ordered Sn$_{0.5}$Si$_{0.125}$Ge$_{0.375}$ (P3m1, No. 156), (0001) plane strained biaxially by +1.5% by LDA => density of states within about 0.2 eV of the Fermi level 0.085 states/eV per atom, energy relative to the unstrained cell 4.601 meV/atom, mean in-plane stress, positive in tension 1.783 GPa
MnRuAs (manganese ruthenium arsenide) (P$\bar{6}$2m, No. 189), pressurized to 1.5 GPa by PBEsol => density of states within about 0.2 eV of the Fermi level 0.524 states/eV per atom, spin polarisation near the Fermi level -27.76 %, largest spin moment on one atom 3.502 μB
CrNbSe$_{4}$ (chromium niobium selenide) (Cmmm, No. 65) by PBE => density of states within about 0.2 eV of the Fermi level 0.507 states/eV per atom, spin polarisation near the Fermi level 33.88 %
intermetallic CuCo$_{4}$Ni$_{3}$ (P$\bar{4}$m2, No. 115) by r2SCAN => density of states within about 0.2 eV of the Fermi level 1.009 states/eV per atom, spin polarisation near the Fermi level -71.81 %, largest spin moment on one atom 1.898 μB
silicon carbide (R3m, No. 160) by BLYP => density of states within about 0.2 eV of the Fermi level 0.164 states/eV per atom
NbRh2 (P6422), at 4.5 GPa by PBEsol => density of states within about 0.2 eV of the Fermi level 0.906 states/eV per atom
ThCr2Si2-type BaRu$_{2}$As$_{2}$ by optB88-vdW => density of states within about 0.2 eV of the Fermi level 0.376 states/eV per atom
Sb3GaPAs3 (Pmm2) by PBEsol => density of states within about 0.2 eV of the Fermi level 0.234 states/eV per atom
TiWRuAl2 (I4mm), +2% uniaxial strain along [100], other dimensions held by LAK => density of states within about 0.2 eV of the Fermi level 0.648 states/eV per atom
Al1 As1 Ga1 N1 (Pmm2, No. 25), (001) plane strained biaxially by +1.5% by r²SCAN+rVV10 => density of states within about 0.2 eV of the Fermi level 0.107 states/eV per atom
LuGaGe (lutetium gallium germanide) (P$\bar{6}$m2, No. 187), same cell size and shape as NdGaGe by r2SCAN => density of states within about 0.2 eV of the Fermi level 0.449 states/eV per atom, mean Fermi velocity 6.019 10⁵ m/s
tantalum monocarbide (P$\bar{6}$m2, No. 187), same cell size and shape as MoC by r2SCAN => density of states within about 0.2 eV of the Fermi level 0.664 states/eV per atom, mean Fermi velocity 4.406 10⁵ m/s
Ba2CoMoO6 (Fm-3m), +2% biaxial strain in the (001) plane by SCAN (remark: doubtful: the cells may differ in a second way, such as a distortion that only some of them made, so their differences needn't come from the stated change) => density of states within about 0.2 eV of the Fermi level 0.301 states/eV per atom
P1 S3 Ti1 (R$\bar{3}$, No. 148), (0001) plane strained biaxially by +2% by LDA => density of states within about 0.2 eV of the Fermi level 0.542 states/eV per atom, spin polarisation near the Fermi level 7.77 %, largest spin moment on one atom 0.347 μB
intermetallic PdAgCoIn (P3m1, No. 156) by PBE (remark: doubtful) => density of states within about 0.2 eV of the Fermi level 0.964 states/eV per atom, spin polarisation near the Fermi level -61.00 %
cubic perovskite BaFeO$_{3}$, (001) plane strained biaxially by +0.5% by PBE => density of states within about 0.2 eV of the Fermi level 0.229 states/eV per atom, spin polarisation near the Fermi level -22.26 %, largest spin moment on one atom 2.853 μB, energy relative to the unstrained cell 0.476 meV/atom, mean in-plane stress, positive in tension 0.953 GPa